DFT results

Ti6AuIn intermetallic (Pm-3, #200), gap: HSE06, wavelength: 365, period: 100, width: 30, height: 150 by Meep, on PBEsol → extinction ratio of the wire-grid polariser at a wavelength of 365 nm 24.8 dB, wire-grid transmittance T at λ = 365 nm 65 %
Bi2TeS5 (Cmcm, #63), gap: own, wavelength: 365, period: 100, width: 30, height: 150 by Meep, on r²SCAN+D4 → extinction ratio of the wire-grid polariser at a wavelength of 365 nm 29.1 dB, wire-grid transmittance T at λ = 365 nm 65 %
Sr2GaIrO6 (C2/m) by Meep, on r²SCAN → extinction ratio of the wire-grid polariser at a wavelength of 365 nm 4.3 dB, wire-grid transmittance T at λ = 365 nm 78 %
Y4Pd2InGe4 (yttrium palladium indium germanide) (C2/m, #12) by Meep, on r²SCAN → extinction ratio of the wire-grid polariser at a wavelength of 365 nm 30.6 dB, wire-grid transmittance T at λ = 365 nm 65 %
Cu3Mn3Te8 (copper manganese telluride) (R-3m, #166) by Meep, on r²SCAN → extinction ratio of the wire-grid polariser at a wavelength of 365 nm 14.3 dB, wire-grid transmittance T at λ = 365 nm 64 %
La2O (lanthanum oxide) (P4/mmm, #123) by Meep, on r²SCAN → extinction ratio of the wire-grid polariser at a wavelength of 365 nm 13.3 dB, wire-grid transmittance T at λ = 365 nm 57 %
Ta5Mn3 intermetallic (P4/mmm, #123) by Meep, on r²SCAN → extinction ratio of the wire-grid polariser at a wavelength of 365 nm 37.4 dB, wire-grid transmittance T at λ = 365 nm 67 %
Sc4SbS2 (Cmcm, #63) by Meep, on r²SCAN → extinction ratio of the wire-grid polariser at a wavelength of 365 nm 19.9 dB, wire-grid transmittance T at λ = 365 nm 66 %
K2NiF4-type Sr2FeO4 by Meep, on r²SCAN → extinction ratio of the wire-grid polariser at a wavelength of 365 nm 9.4 dB, wire-grid transmittance T at λ = 365 nm 58 %
MnPtAl (P63/mmc) by Meep, on r²SCAN → extinction ratio of the wire-grid polariser at a wavelength of 365 nm 23.1 dB, wire-grid transmittance T at λ = 365 nm 65 %
stannite Cu2HgSnSe4 by Meep, on r²SCAN → extinction ratio of the wire-grid polariser at a wavelength of 365 nm 18.1 dB, wire-grid transmittance T at λ = 365 nm 71 %
HfCoGe (hafnium cobalt germanide) (Pnma, #62) by Meep, on r²SCAN → extinction ratio of the wire-grid polariser at a wavelength of 365 nm 30.6 dB, wire-grid transmittance T at λ = 365 nm 65 %